Calculated properties

orthorhombic MgH$_{2}$ (Imma) (initial space group C2/m) was studied in DFT (PBE), where its energy relative to the rutile structure equals 109.8 meV/atom. orthorhombic CrO$_{2}$ (Pbcn) was studied in MACE-MPA-0 (machine-learned potential), where its energy relative to the rutile structure equals 19.28 meV/atom. cubic NbO$_{2}$ (Fm$\bar{3}$m) was studied in DFT (PBE) (remark: doubtful: it includes the strain energy of another functional's geometry), where its energy relative to the rutile structure equals 231.3 meV/atom. IrO2 (Pa-3) was studied in DFT-LDA (remark: doubtful: it includes the strain energy of another functional's geometry), where its energy relative to the rutile structure equals 64.85 meV/atom. pyrite-type RuO$_{2}$ was studied in GFN1-xTB (tight binding), where its energy relative to the rutile structure equals 88.48 meV/atom. Within DFT-LDA, quartz-type GeO$_{2}$ is found to have an energy relative to the rutile structure of 186.0 meV/atom. Within LDA (VWN), sellaite (MgF$_{2}$) (initial symmetry Pnnm) (remark: doubtful: it includes the strain energy of another functional's geometry) is found to have an energy relative to the rutile structure of -0.02 meV/atom. cubic PtO$_{2}$ (Fm$\bar{3}$m) was studied in DFT-LDA (remark: doubtful: it includes the strain energy of another functional's geometry), where its energy relative to the rutile structure equals 402.1 meV/atom. orthorhombic TiO$_{2}$ (Pnma) was studied in DFT (PBEsol), where its energy relative to the rutile structure equals 34.78 meV/atom. tetragonal RhO$_{2}$ (I4$_{1}$/amd) was studied in DFT (PBE) (remark: doubtful: it includes the strain energy of another functional's geometry), where its energy relative to the rutile structure equals 192.5 meV/atom. MoO2 (Fm-3m) was studied in DFT (PBEsol) (remark: doubtful: it includes the strain energy of another functional's geometry), where its energy relative to the rutile structure equals 60.88 meV/atom.